Computed values

Compound & Symmetry & Functional & Shear modulus [GPa] & Young's modulus [GPa] \\
\hline
trigonal YAgTe$_2$ & No. 156 & r2SCAN+rVV10 & 13 & 35 \\